With WC, we obtain for In2Au2Co in P3m1 a DOS near EF (about ±0.2 eV) of 0.757 states/eV per atom, an electron spin polarization in an energy window around EF of -46.45 % and a largest atomic spin magnetic moment of 1.102 μ_B.

With B3LYP, we obtain for CaOsRuO6 in P312 (remark: doubtful) a theoretical smallest direct gap of 1.845 eV and a largest atomic spin magnetic moment of 1.471 μ_B.

Calculations on PbSn3Ca2Te6 in C2 with DFT-PBEsol (remark: doubtful: it relaxed to a cell whose proportions differ from the given one's by over 8%) yield an electron band mass of 0.13 m_0.

With DFT-r2SCAN, we obtain for AlAgAu5 in P4/mmm (remark: doubtful) a DOS near EF (about ±0.2 eV) of 0.295 states/eV per atom.

Calculations on PSI in P3m1 with GW (G₀W₀@r2SCAN) yield a theoretical E_gap of 1.7 eV.

Calculations on ZnRh2Ta in Pmmm with DFT-PBEsol yield a DOS near EF (about ±0.2 eV) of 0.495 states/eV per atom, an average Fermi velocity of 5.066 10⁵ m/s, a modulus of rigidity (Hill average) of 86.03 GPa, an E_Hill of 229.2 GPa, an intraband plasma frequency ωp (isotropic average) of 5.375 eV and a mean ρ0 × λ over crystal directions of 10.03 10⁻¹⁶ Ω m².

With DFT-PBEsol, we obtain for InBaP in P3m1 a lowest ω_opt(Γ) (< 0 if imaginary) of 91.35 cm^-1, a directionally averaged lattice thermal conductivity κL at room temperature of 3.392 W m-1 K-1, a 300 K lattice thermal conductivity (LTC) transverse to the c axis of 3.512 W m-1 K-1, a phonon thermal conductivity along the c-axis at room temperature of 3.153 W m-1 K-1 and an isotropic average of the lattice thermal conductivity tensor at room temperature in the absence of isotopic disorder of 3.399 W m-1 K-1.

Calculations on VCu2RbS4 in Ama2 (strained +2.25% in shear between [100] and [010]) with DFT-PBEsol (remark: without LO-TO splitting) yield an ω_max(Γ) of 484 cm^-1.

Calculations on SnPb2MgTe4 in C2/m (at a pressure of 3 GPa) with rMS-RPBEl yield a volume per atom of 30 Å³ per atom.

Calculations on Pb3Mg2S3Se2 in R-3m with DFT-r2SCAN yield a lowest ω_opt(Γ) (< 0 if imaginary) of 34.15 cm^-1.

Calculations on CuInSn in P4/nmm with PET-OMat-S (machine-learned potential) yield an elastic Debye temperature θD of 192.5 K.

Calculations on Hg4ZnS3Se2 in R3m (on the lattice of Cd4ZnS3Se2) with HSEsol yield a theoretical E_gap of 0.3 eV.